| Formula | Symmetry | Functional | Remark | Result |
|---|---|---|---|---|
| CuMg$_{2}$Ta$_{2}$O$_{8}$ | C2/c | r2SCAN | elastically unstable | elastic constant (C44) 34.0 GPa; elastic constant (C55) 64.3 GPa; elastic constant (C66) -14.8 GPa; elastic constant (C15) 27.7 GPa; elastic constant (C25) 8.1 GPa; elastic constant (C35) 38.8 GPa |
| Sr$_{4}$Nb$_{2}$O$_{9}$ | P-1 | r2SCAN | - | elastic constant (C24) -4.6 GPa; elastic constant (C25) -4.5 GPa; elastic constant (C26) 18.6 GPa; elastic constant (C34) 4.6 GPa; elastic constant (C35) -18.6 GPa; elastic constant (C36) 4.6 GPa |
| Ca$_{2}$Ta$_{2}$O$_{7}$ | C2/m | r2SCAN | - | elastic constant (C11) 211 GPa; elastic constant (C12) 80.0 GPa; elastic constant (C13) 88.5 GPa; elastic constant (C22) 104 GPa; elastic constant (C23) 73.6 GPa; elastic constant (C33) 127 GPa |
| AsP | P2$_{1}$/m | r²SCAN+rVV10 | - | elastic constant (C44) 58.9 GPa; elastic constant (C55) 10.1 GPa; elastic constant (C66) 9.1 GPa; elastic constant (C15) -0.2 GPa; elastic constant (C25) -1.7 GPa; elastic constant (C35) -0.3 GPa |